DFT results

crystal; case; method; remark; result
gaseous GaF(NH2)⁻; singlet, anion of: amidofluorogallium; ωB97X-D3(BJ); -; "zero-point energy EZP 0.685 eV; lowest harmonic vibrational wavenumber 189 1/cm; highest harmonic frequency 3641 1/cm"
gaseous MoCl4⁻; quartet, anion of: molybdenum tetrachloride; ωB97X-D3(BJ); -; "zero-point energy EZP 0.111 eV; lowest harmonic vibrational wavenumber 42 1/cm; highest harmonic frequency 388 1/cm"
gaseous CrF; name: chromium monofluoride; ωB97X-D3(BJ); -; "zero-point energy EZP 0.039 eV; harmonic frequency 630 1/cm"
gaseous Hf(NMe2)(OH)⁻; doublet, anion of: (dimethylamido)(hydroxo)hafnium; ωB97X-D3(BJ); -; zero-point energy EZP 2.508 eV
gaseous AlPhCl2⁻; doublet, anion of: dichloro(phenyl)aluminium; ωB97X-D3(BJ); -; zero-point energy EZP 2.543 eV
gaseous GeMe(NH2)⁺; doublet, cation of: amido(methyl)germanium; ωB97X-D3(BJ); -; "zero-point energy EZP 1.684 eV; lowest harmonic vibrational wavenumber 37 1/cm; highest harmonic frequency 3664 1/cm"
gaseous AlH2(NEtMe2)⁺; singlet, cation of: (ethyldimethylamine)dihydridoaluminium; ωB97X-D3(BJ); -; zero-point energy EZP 4.549 eV
gaseous RhOF2; name: difluorooxorhodium; ωB97X-D3(BJ); -; zero-point energy EZP 0.180 eV
gaseous ReOCl2⁻; singlet, anion of: dichlorooxorhenium; ωB97X-D3(BJ); -; zero-point energy EZP 0.132 eV
gaseous ZnFCl⁻; doublet, anion of: chlorofluorozinc; ωB97X-D3(BJ); -; zero-point energy EZP 0.055 eV
gaseous ZrF4(py); name: tetrafluoro(pyridine)zirconium; ωB97X-D3(BJ); -; zero-point energy EZP 2.725 eV
gaseous GaMe2(acac)⁻; doublet, anion of: (acetylacetonato)dimethylgallium; ωB97X-D3(BJ); -; zero-point energy EZP 4.940 eV
gaseous Ru(dmae); name: (2-dimethylaminoethoxo)ruthenium; ωB97X-D3(BJ); a ground state's spin is unsure; zero-point energy EZP 3.976 eV
gaseous TaCl5(OH2)⁻; doublet, anion of: aquapentachlorotantalum; ωB97X-D3(BJ); -; zero-point energy EZP 0.853 eV
gaseous Sn(O2CH)⁻; triplet, rearranged, anion of: (formato)tin; ωB97X-D3(BJ); -; "zero-point energy EZP 0.606 eV; lowest harmonic vibrational wavenumber 98 1/cm; highest harmonic frequency 2874 1/cm"
gaseous Mo(iPrCp)2H⁻; singlet, anion of: hydridobis(isopropylcyclopentadienyl)molybdenum; ωB97X-D3(BJ); -; zero-point energy EZP 9.377 eV
gaseous MoMeF4⁺; singlet, cation of: tetrafluoro(methyl)molybdenum; ωB97X-D3(BJ); a ground state's spin is unsure; zero-point energy EZP 1.271 eV
gaseous HfCl3(OiPr)⁺; doublet, cation of: trichloro(isopropoxo)hafnium; ωB97X-D3(BJ); -; zero-point energy EZP 2.692 eV
gaseous LaMe2; name: dimethyllanthanum; ωB97X-D3(BJ); -; zero-point energy EZP 1.809 eV
gaseous GeF4(OMe2)⁺; doublet, in loosely held pieces, cation of: (dimethyl ether)tetrafluorogermanium; ωB97X-D3(BJ); -; zero-point energy EZP 2.383 eV
gaseous GeH2(vinyl)⁻; singlet, anion of: dihydrido(vinyl)germanium; ωB97X-D3(BJ); -; "zero-point energy EZP 1.480 eV; lowest harmonic vibrational wavenumber 156 1/cm; highest harmonic frequency 3158 1/cm"
gaseous SnH2Cl2⁻; doublet, anion of: dichlorodihydridotin; ωB97X-D3(BJ); -; "zero-point energy EZP 0.393 eV; lowest harmonic vibrational wavenumber 79 1/cm; highest harmonic frequency 1852 1/cm"
gaseous Si(tBu)Cl2⁺; singlet, cation of: (tert-butyl)dichlorosilicon; ωB97X-D3(BJ); -; zero-point energy EZP 3.440 eV
gaseous VF3; name: vanadium trifluoride; ωB97X-D3(BJ); -; zero-point energy EZP 0.161 eV